## SnZnKRb in P2$_1$/m, monoclinic, +2.4% biaxial strain in the (001) plane
MGGAC results
remark: doubtful: the k-points may have missed a band edge, or a crossing of bands
theoretical E$_g$^dir: 0.909 eV

## CuRu$_2$NbMo$_2$ in P4mm, tetragonal
optB88-vdW results
near-Fermi-level density of states (DOS, window half-width ≈ 0.2 eV): 1.008 states/eV per atom

## ordered Ge$_{0.25}$Si$_{0.75}$ in P$\bar{4}$m2, tetragonal, +2.4% uniaxial strain along [100], other dimensions held
PET-MAD-S 1.6 (machine-learned potential) results
elastic strain energy: 5.506 meV/atom
uniaxial tensile stress (negative in compression): 3.534 GPa

## AlCuMg$_4$ in I422, tetragonal
DFT (r2SCAN) results
a-axis lattice constant: 6.747 angstrom
unit cell dimension c: 5.084 angstrom
mass density: 2.694 g/cm^3
mean nearest-neighbour distance: 2.740 angstrom
mean Al–neighbor distance (10 nearest neighbors): 2.779 angstrom

## AgRbTe in P$\bar{6}$m2, hexagonal
PET-MAD-S 1.6 (machine-learned potential) results
compression modulus: 27 GPa

## Ag$_2$SiS$_3$ in Cmc2$_1$, orthorhombic
r2SCAN+D3(BJ)-ATM results
minimum optical phonon frequency ω$_{min}$ at the Γ point (imaginary modes negative): 22.49 cm⁻¹
average high-frequency dielectric constant: 6.239
static refractive index n(0) averaged over directions: 2.498

## Ga2AlP2As in P-3m1, at 6 GPa
DFT-PBEsol results
near-Fermi-level density of states (DOS, window half-width ≈ 0.2 eV): 0.403 states/eV per atom

## L10 PtV, +2% biaxial strain in the (001) plane, other dimensions held
DFT-PBEsol results
remark: without LO-TO splitting
ω$_{max}$(Γ): 207 cm⁻¹

## La2PtAg in P4/mmm
DFT (r2SCAN) results
near-Fermi-level density of states (DOS, window half-width ≈ 0.2 eV): 0.908 states/eV per atom
average Fermi velocity: 4.441 10⁵ m/s
unscreened plasma energy averaged over polarisation directions: 5.157 eV
ω$_p$ (basal plane): 5.264 eV
ω$_p$ ∥ c: 4.935 eV
(ρλ)_avg over directions: 9.871 10⁻¹⁶ Ω m²

## BaLaPt4 in F-43m
DFT-PBEsol results
unscreened plasma energy averaged over polarisation directions: 4.198 eV
(ρλ)_avg over directions: 11.85 10⁻¹⁶ Ω m²
polycrystalline Poisson's ratio ν (Hill average): 0.333
polycrystalline longitudinal sound velocity: 3.844 km s⁻¹
transverse elastic wave velocity in the polycrystal: 1.926 km s⁻¹
Debye temperature from elastic constants: 237.4 K

## CuPt$_2$W in P4/mmm, tetragonal
DFT (LDA) results
Debye temperature from elastic constants: 356.8 K

## TiHfAl$_4$O$_{10}$ in Amm2, orthorhombic
DFT (r2SCAN) results
atomic volume: 10.6 Å3/atom

## Tl$_2$SCl$_6$ in Immm, orthorhombic
HISS results
atomic volume: 26.5 Å3/atom

## Sn$_2$AuAg$_3$ in P$\bar{3}$m1, trigonal
DFT (r2SCAN) results
ρλ product along [001]: 10.39 10⁻¹⁶ Ω m²

## cubic ruthenium ditelluride, at 3 GPa
PET-OMAD-S (machine-learned potential) results
compression modulus: 131 GPa

## Cu$_2$Sr in P6/mmm, hexagonal
DFT-PBEsol results
ρ(300 K): 7.5 uOhm cm